{"formula": "Fe10OF19", "sg": "P1, no. 1", "xc": "r²SCAN+U", "shortest Fe–O distance [Å]": 1.81, "shortest Fe–F distance [Å]": 1.97}
{"formula": "Pd6CuGa", "sg": "P4/mmm, no. 123", "xc": "DFT-r2SCAN", "nearest-neighbour Pd–Pd distance [Å]": 2.72, "shortest Pd–Cu distance [Å]": 2.73, "shortest Pd–Ga distance [Å]": 2.73}
{"formula": "Zr3NbFe8", "sg": "R3m", "xc": "DFT-r2SCAN", "nearest-neighbour Fe–Fe distance [Å]": 2.47, "shortest Zr–Fe distance [Å]": 2.88, "shortest Nb–Fe distance [Å]": 2.90}
{"formula": "TlTaBr6", "sg": "C2/c, no. 15", "xc": "r²SCAN+rVV10", "shortest Ta–Br distance [Å]": 2.51, "shortest Tl–Br distance [Å]": 3.34}
{"formula": "La2Au2Bi", "sg": "P4/mbm, no. 127", "xc": "r²SCAN+rVV10", "nearest-neighbour Au–Au distance [Å]": 2.80, "shortest La–Au distance [Å]": 3.11, "shortest Au–Bi distance [Å]": 3.19}
{"formula": "SrMg2Au2", "sg": "P4/mmm, no. 123", "xc": "DFT-r2SCAN", "shortest Mg–Au distance [Å]": 2.80, "shortest Sr–Au distance [Å]": 3.36}
{"formula": "V12Zn3Ga", "sg": "Pmmm", "xc": "DFT-r2SCAN", "nearest-neighbour V–V distance [Å]": 2.37, "shortest V–Zn distance [Å]": 2.65, "shortest V–Ga distance [Å]": 2.67}
{"formula": "NaSrYBr6", "sg": "P-31c", "xc": "r²SCAN+rVV10", "shortest Y–Br distance [Å]": 2.80, "shortest Na–Br distance [Å]": 2.99, "shortest Sr–Br distance [Å]": 3.03}